Formula; Space group; System; measured; Functional; Remark; Theoretical band gap [eV]
SiSe2; P42/mnm; -; SiSe2 (phase not stated): band gap 2.4 eV; rev-vdW-DF2; -; 0.00
CaLa2Ga3; P4/mmm; -; -; HISS; -; 0.00
FrRbK2OBr2; I4mm; -; -; DFT (PBEsol); -; 1.01
GaAlPAs; R3m; -2% strain applied along the [0001] axis; -; HSE06 hybrid DFT; -; 1.95
ScTlTe2; R-3m; -; -; r2SCAN meta-GGA; -; 0.31
tungsten mononitride; Pnma; -; -; HSE06 hybrid DFT; -; 0.00
Cd2MnS3; P6_3mc; -; -; r2SCANh; not the ground state; 1.86
VPdNi2Ge2; P4mm; -; -; MS-PBEl; -; 0.00
HfSn2S5Se; Cm; -3% strain applied along the [001] axis; -; evGW0@PBEsol; -; 1.46
Sc2Ru3Ir; R-3m; in the Sc2Fe3Ir lattice; -; PBEsol+SOC; -; 0.00
Sc3Co6CdIn2; C2/m; -; -; HSE06 hybrid DFT; -; 0.00
Ta2NbRu6Pt3; C2/m; -; -; HSEsol; -; 0.00